Computed values

## orthorhombic magnesium silicon nitride (Pna2_1), Pd_Si, 1/8 substitution
mBJ results
net spin moment of the cell: 2 μB
largest spin moment on one atom: 0.770 μB

## tetragonal Au3Nb (P4/mmm), Zn_Au (next to 8 Au and 4 Nb), 1/24 substitution
DFT (PBEsol) results
substitution energy: -0.03 eV

## tetragonal Al2Pt9Mg (P4/mmm), neutral Mg_Pt (site 2 of 4), 48-site supercell
r2SCAN+SOC results
density of states within about 0.4 eV of the Fermi level: 0.582 states/eV per atom

## orthorhombic AlCuAu (Ama2)
HISS results
remark: doubtful
density of states within about 0.4 eV of the Fermi level: 0.202 states/eV per atom

## NaLi2Sb (Fm-3m), (110) surface, 12.0 Å film
HISS+SOC results
ionization potential: 4.00 eV

## trigonal Ti2WSiC4 (P3m1), (11-20) face, slab thickness = 8.1 Å
r2SCAN meta-GGA results
mean distance to the nearest neighbour: 1.927 Å
distance between the film's outermost nuclei: 6.731 Å
shortest distance between two atoms: 1.774 Å

## rhombohedral Bi2InTe4 (R-3m), two-dimensional crystal, 2-layer
SCAN+rVV10 results
density of states within about 0.2 eV of the Fermi level: 0.456 states/eV per atom

## cubic Pd2P (Fm-3m)
rev-vdW-DF2 results
density of states within about 0.2 eV of the Fermi level: 0.695 states/eV per atom
mean Fermi velocity: 5.589 10⁵ m/s

## monoclinic Hf4CN3 (C2/m), neutral N_C, 48-site supercell
HISS results
density of states within about 0.4 eV of the Fermi level: 0.217 states/eV per atom

## tetragonal Ru2YGe2 (I4/mmm), (100) face, slab thickness = 4.2 Å
r2SCAN meta-GGA results
density of states within about 0.2 eV of the Fermi level: 0.977 states/eV per atom

## rhombohedral BiY4Mg3 (R-3m), (11-20) face, slab thickness = 10.6 Å
HSE12s results
density of states within about 0.2 eV of the Fermi level: 0.763 states/eV per atom

## tetragonal IrZr2 (I4/mcm), (101) face, slab thickness = 6.4 Å
r2SCAN meta-GGA results
density of states within about 0.2 eV of the Fermi level: 1.042 states/eV per atom

## LiCrP2O7 (P21), neutral O vacancy (site 1 of 7), 44-atom cell
HSE06 hybrid DFT results
computed widest gap near the Fermi level: 3.199 eV
computed gap between filled and empty levels: 3.199 eV
net spin moment of the cell: 12 μB
largest spin moment on one atom: 2.943 μB

## trigonal HfCu2P2 (P-3m1), (11-20) face, slab thickness = 9.4 Å
HSE06 hybrid DFT results
work function: 4.32 eV

## L12 FeNi3 (Pm-3m)
DFT-LDA results
density of states within about 0.4 eV of the Fermi level: 0.932 states/eV per atom
spin polarisation near the Fermi level: -57.81 %
largest spin moment on one atom: 2.733 μB
experiment: ordered moment 2.99 μB (Cu3Au type, for Fe, ordered state)

## tetragonal CuNpPO (P4/nmm), neutral V_Np, 32-site supercell
DFT-LDA results
density of states within about 0.4 eV of the Fermi level: 1.118 states/eV per atom
spin polarisation near the Fermi level: 84.64 %
net spin moment of the cell: 18.07 μB
largest spin moment on one atom: 2.336 μB